Simulation summary

We ran MACE-MPA-0 (machine-learned potential) on Ga₃BN₂Sb₂ (space group Pm, monoclinic) (remark: doubtful: it includes the strain energy of another functional's geometry) and found that its energy of formation is -0.11 eV/atom.